The (100) surface of Ag2SbS3 (Imm2) (9.2 Å film) was studied in HSE06, where its ionization potential equals 6.2 eV. Within LDA, the (010) surface of Ca2ZrO4 (Pbam) (19.6 Å film) is found to have an ionization potential of 5.2 eV.